Computed values

V3Bi3N8 (Pm, monoclinic), Sb(Bi) defect (site 1 of 3), substitution level 1/6; LDA; substitution energy -0.33 eV
SiAs, sheet; PBEsol; mean electron mass 0.23 electron masses
SnHfS2Se2, Cl(S) defect in a sheet, Cl doping level: 25%; r2SCAN; density of states within about 0.4 eV of the Fermi level 0.177 states/eV per atom
NbTaZr2N4 (Pmm2, orthorhombic); WC; density of states within about 0.4 eV of the Fermi level 0.347 states/eV per atom
W4Ti(010) slab (Fmmm, orthorhombic), 9.0 Å thick layer; PBE; density of states within about 0.2 eV of the Fermi level 0.878 states/eV per atom
RuIr (P-6m2), (11-20) surface, 6.8 Å film; PBEsol; work function 4.72 eV
Heusler FeCo2Si(110) slab, 6.0 Å thick layer; PBE; spin polarisation near the Fermi level -24.51 %; largest spin moment on one atom 2.910 μB
GeCSi6 (R3); PBE; calculated band gap 0.00 eV
CuO, (101) film, about 8 Å thick, with selenium in place of the outermost oxygen; r2SCAN (remark: doubtful: the cells may be in different spin or electronic states, so their differences needn't come from the stated change); work function 5.03 eV
Ni7RuSi4(100) slab (C2/m, monoclinic), 5.1 Å thick layer; PBEsol; density of states within about 0.2 eV of the Fermi level 0.947 states/eV per atom
Ba2S3 (I41md), Y substituting for Ba (5-fold site), 25% Y; HSE06; calculated gap between filled and empty levels 0.000 eV
SnGe2SiO8 (Cmm2, orthorhombic), neutral Sn(Ge) defect (site 2 of 2), 24-atom simulation cell; PBE0@PBE; calculated widest gap near the Fermi level 4.669 eV; calculated gap between filled and empty levels 4.669 eV
rutile GeO2(001) slab (P42/mnm, tetragonal), 5.8 Å thick layer; PBE; mean distance to the nearest neighbour 1.819 Å; distance between the film's outermost nuclei 6.386 Å; shortest distance between two atoms 1.819 Å
Ga2AlP3 (P3m1), neutral Al vacancy, 24-atom cell; LDA (remark: doubtful); net spin moment of the cell 0.000 μB; largest spin moment on one atom 0.000 μB
GaFe2PrSb(100) slab (I4mm, tetragonal), 4.1 Å thick layer; LDA (remark: doubtful); density of states within about 0.2 eV of the Fermi level 1.325 states/eV per atom
Te8Se(100) slab (C2, monoclinic), 7.4 Å thick layer; PBE; ionization potential 4.81 eV
InAl3N4 (P-43m, cubic), neutral Al(In) defect, 32-atom simulation cell; r2SCAN; mean outward shift of the defect site's first shell of neighbours -0.196 Å; largest shift of a host atom 0.196 Å
CuNiCo(100) slab (Imm2, orthorhombic), 4.9 Å thick layer; optB88-vdW; work function 4.30 eV
Ni2Zr (Fd-3m, cubic), neutral Ni(Zr) defect, 24-atom host supercell, Ni-rich regime; MACE-MPA-0 (machine-learned potential); defect formation energy -1.40 eV
GaTlSeTe (R3m, rhombohedral), sheet, 4-layer; PBE+D3(BJ); cleavage energy 0.36 J/m²
MoWSe4 (Pm, monoclinic), sheet, 1-layer; LDA; ionization potential 5.47 eV
TiZrHf2O8 (Cmm2, orthorhombic), neutral V(O) defect (site 4 of 4), 24-atom host supercell, chemical potentials taken from the elemental phases; MACE-MPA-0 (machine-learned potential); defect formation energy 5.12 eV
GeBi2S2Te2 (R3m, rhombohedral); HSE06 (remark: doubtful: the step to a band edge, which was taken from another method's bands, may not hold here); calculated band gap 0.00 eV
CaSbAsO6 (P312, trigonal); PBEsol; shear modulus (Hill average) 58.99 GPa; Young's modulus (Hill average) 150.9 GPa; highest zone-centre vibration of the computed cell 683.4 cm⁻¹; energy of mixing from CaSb2O6 and CaAs2O6 in the P-31m structure 14.71 meV/atom; Poisson's ratio (Hill average) 0.280; longitudinal speed of sound in a polycrystal 6.260 km/s
Zn6S5Se (P3m1, trigonal); PBEsol; lattice constant a 3.817 Å; lattice constant c 18.74 Å
ZrHf2S6 (P-31m, trigonal), sheet, 4-layer; LDA; ionization potential 6.47 eV
NbTaC2(110) slab (P4/mmm, tetragonal), 6.7 Å thick layer; r2SCAN; calculated band gap 0.00 eV
WTi2Ge6 (C222, orthorhombic); PET-OMAD-S (machine-learned potential); energy of formation -0.36 eV per atom
CuBi (P63/mmc, hexagonal), neutral Cu(Bi) defect, 32-atom simulation cell; r2SCAN+rVV10; density of states within about 0.4 eV of the Fermi level 0.368 states/eV per atom
IrGa3 (P42/mnm), (100) surface, 9.7 Å film; PBEsol; density of states within about 0.2 eV of the Fermi level 0.410 states/eV per atom
CaAg (Cmcm), (010) surface, 11.4 Å film; r2SCAN; calculated band gap 0.00 eV
SnSi4CGe4 (Imm2), (100) surface, 5.7 Å film; PET-OMAD-S (machine-learned potential); surface energy 0.95 J/m²